Computed values

Calculations on Ag3SbO4 [P4122] with r2SCAN shifted to the HSE06 gap yield a refractive index at long wavelengths of 2.32, an electronic permittivity of 5.38, a refractive index at 589 nm of 2.59, a birefringence at long wavelengths of 0.011, a birefringence at 589 nm of 0.123 and an onset of direct absorption at 1 per μm of 1.58 eV.
Calculations on CaYPtZn [Amm2] with r2SCAN meta-GGA yield a states at the Fermi level per eV per atom of its element (Ca 3d) of 0.49, a states at the Fermi level per eV per atom of its element (Y 4d) of 0.91, a states at the Fermi level per eV per atom of its element (Pt 5d) of 0.097 and a states at the Fermi level per eV per atom of its element (Zn 3d) of 0.008.
Calculations on YHfNi2Al4 [Amm2] with r2SCAN meta-GGA yield a nearest neighbours (Ni–Al) of 2.42 Å, a nearest neighbours (Hf–Ni) of 2.64 Å and a nearest neighbours (Y–Ni) of 2.71 Å.
Calculations on K3Pb2NpS6 [C2/m] with r2SCAN+rVV10 yield an electrons per atom (filled shells, Np 5f) of 3.9, a band centre from the valence band top (filled shells, Np 5f) of -1.00 eV, an electrons per atom (filled shells, S 3p) of 4.7 and a band centre from the valence band top (filled shells, S 3p) of -1.87 eV.
With r2SCAN meta-GGA, we obtain for Ni3VSe2S2 [Cmm2] an electrons per atom (filled shells, S 3p) of 4.6 and a band centre from the Fermi level (filled shells, S 3p) of -4.51 eV.
Calculations on BaAg2HfF8 [P2/m] with r2SCAN shifted to the HSE06 gap yield a refractive index at 589 nm (at 42° from c) of 1.56, a refractive index at 589 nm (along b) of 1.59 and a refractive index at 589 nm (at 48° from a) of 1.60.
Calculations on Pd8Cu2Ag [C2/m] with r2SCAN meta-GGA yield a nearest neighbours (Pd–Cu) of 2.64 Å, a nearest neighbours (Pd–Pd) of 2.67 Å and a nearest neighbours (Pd–Ag) of 2.77 Å.
With r2SCAN+rVV10, we obtain for CS2 [Cmce] an electron mass (along c) of 0.67 m_e, an electron mass (along a) of 2.1 m_e and an electron mass (along b) of 6.6 m_e.